Zr3IrRhAuZn3 (P3), Fe substituting for Ir, 1 in 6 by hybrid DFT (HSE06) -> mean density of states in a window of roughly ±0.4 eV centred on EF 0.514 states/eV per atom
Cr2C (I4/mcm) by DFT (r2SCAN) -> lattice parameter a 4.849 Å, lattice constant c 4.529 Å, mass density 7.234 g/cc, average nearest-neighbour interatomic distance 2.121 Å, average nearest-neighbor distance around Cr (CN = 4) 2.121 Å
HgBr2 (P-3m1), two-dimensional (2D) nanosheet, 1 layer by DFT-LDA -> conduction band minimum below the vacuum level 5.09 eV
CaAg6Ga4 (P-6m2), substitutional germanium impurity at the gallium site (9-fold site), 1 in 12 by hybrid DFT (HSE06) -> substitution energy E_sub 0.50 eV
Ta3Ag2, (110)-oriented film, about 7 Å thick, with Cd for the outermost Ag by DFT (r2SCAN) -> calculated energy band gap 0.00 eV
ordered GaP0.75As0.25 (P222_1), substitutional tellurium impurity at the arsenic site, 1 in 4 by r2SCAN+D3(BJ) (remark: doubtful: it includes the strain energy of another functional's geometry) -> substitution energy E_sub 1.54 eV
La5As4S (I4/mmm), (110) surface plane, 6.1 Å film by r2SCAN+D4 -> mean density of states in a window of roughly ±0.2 eV centred on EF 0.316 states/eV per atom
Ni31Si12 (P321), neutral Ni vacancy (site 2 of 8), 43-atom cell, Si-rich by DFT (r2SCAN) -> formation enthalpy 0.60 eV
TiTaSn (I4/mmm), (001) surface plane, 21.9 Å film by DFT (r2SCAN) -> average nearest-neighbour interatomic distance 2.817 Å, slab thickness between the outermost nuclei 19.28 Å, min. internuclear distance 2.810 Å
V3Cr2Ru (P4/mmm), (110) surface plane, 6.2 Å film by PET-OMat-S (machine-learned potential) -> E_surf 2.97 J/m²
enargite-type Cu3SbS4, substitutional bismuth impurity at the antimony site, 1 in 4 by DFT-LDA (remark: doubtful: it includes the strain energy of another functional's geometry) -> substitution energy E_sub -0.04 eV
Ta2NbIn2Se6 (R32), (10-11) surface, 10.1 Å film by DFT (PBEsol) -> calculated energy band gap 0.00 eV
B1 TmSb, (001) surface plane, 12.2 Å film by PBEsol+U+SOC (remark: doubtful: the run may have ended in a false, metastable or unconverged electronic or spin state) -> workfunction 4.25 eV
ordered W0.25Mo0.75Se2 (Imm2), neutral selenium vacancy (site 3 of 4), 24-atom cell, from the pure elements by r2SCAN+rVV10 -> formation enthalpy 3.24 eV
TaCu5 (P4/mmm) by EAM (force field) (remark: without LO-TO splitting) -> highest phonon wavenumber at q = 0 (without LO–TO splitting) 261 cm-1
Hf2ZrS4Se2, substitutional vanadium impurity at the zirconium site in a sheet, 1 in 4 by DFT (r2SCAN) -> net spin magnetisation per cell 1 Bohr magnetons, maximum atom-resolved spin moment 1.079 Bohr magnetons